Formula & Symmetry & Method & Result \\
\hline
In4 N5 Pd3 Sr8 & Immm & r2SCAN meta-GGA & palladium 4d occupation number per atom 9.0; barycentre of the filled part of the Pd 4d band referenced to the Fermi energy -2.84 eV; indium 5s occupation number per atom 1.4; barycentre of the filled part of the In 5s band referenced to the Fermi energy -4.78 eV; indium 5p occupation number per atom 2.1; barycentre of the filled part of the In 5p band referenced to the Fermi energy -2.32 eV \\
Ag2 Pd5 Sc1 & I4/mmm & r2SCAN meta-GGA & ρλ along the worst axis 21.9 ×10⁻¹⁶ Ω m² \\
Hf1 O9 Ra1 Si3 & P-6c2 & r2SCAN meta-GGA & E_form -3.3 eV atom⁻¹ \\
Au1 Cl6 Fe2 & C2 & r2SCAN+U+rVV10 & net spin moment 0.1 Bohr magnetons per atom \\
Pt1 S2 Y4 & Cmcm & r2SCAN meta-GGA & ρλ along the worst axis 63.2 ×10⁻¹⁶ Ω m²; spin polarisation of the current -19 % \\
Ag2 Cd1 S1 Se3 Sn1 & Cm & r2SCAN+rVV10 & shear modulus G 11.9 GPa; elastic modulus 33.3 GPa; Poisson coefficient 0.40; density ρ 5.58 g cm⁻³; bulk modulus −V(∂P/∂V) 53.3 GPa; universal anisotropy index (5G_V/GR + KV/KR − 6) 1.2 \\
F29 O20 Pb12 Ta9 & I4/m & r2SCAN meta-GGA & energy above the ground-state hull 0.0 meV/atom; cohesive energy 5.57 eV atom⁻¹; density ρ 8.10 g cm⁻³; ΔHf (incl. SOC) -2.818 eV atom⁻¹ \\
Ba2 Np1 Rb3 S6 & C2/m & r2SCAN+rVV10 & electric field gradient (EFG) Vzz at barium nuclei 7.95 ×10²¹ V/m²; asymmetry parameter of the electric field gradient at Ba 0.07; magnitude of the Ba quadrupole coupling constant 45.4 MHz; highest zero-field quadrupole resonance frequency of the Ba nuclei 22.7 MHz \\